DFT results

Task: estimate the DFT-HSE06 result for an interstitial chromium atom (Cr_i) in quartz (SiO2) (#154) (remark: the guest may have taken a host atom's site).
Answer: distance from the Cr atom to its nearest neighbour, O (charge -2) 1.94 Å

Q: What does DFT-r2SCAN give for zirconium-site chromium (Cr_Zr) in PbZrO3 (#55)?
A: The distance from the Cr atom to its nearest neighbour, O (charge -4) is 1.96 Å and the displacement of the Cr atom from the lattice site (charge -4) is 0.84 Å.